DFT results

Formula, Space group, System, Functional, Remark, E_vac − E_CBM [eV]
Na4CdAs2, R-3m, "(11-20) facet, film 12.8 angstroms in thickness", r²SCAN, -, 3.1
Rb3Li2I5, Immm, "(0 1 0) facet, film 6.1 angstroms in thickness", HSE06, -, 1.7
BaAl2Te4, P4/nbm, "(1 0 1) facet, film 10.5 angstroms in thickness", N12, "doubtful: the cells may differ in a second way, such as a distortion that only some of them made, so their differences needn't come from the stated change", 3.2
Zr2SSeTe2, Pm, "2D sheet, layer number N = 1", HSE06+D3(BJ), -, 4.8
LuSF, R-3m, "(11-20) facet, film 3.9 angstroms in thickness", PBEsol, -, 3.6
CsCl2, I4/mmm, "(110) surface, 10.0 Å film", EV93, -, 2.7
Sc2Ge2Se5, Cm, "(0 1 0) facet, film 5.5 angstroms in thickness", HISS, -, 3.1
CdHg2Se3, Cc, "(0 1 0) facet, film 19.5 angstroms in thickness", LDA, -, 5.1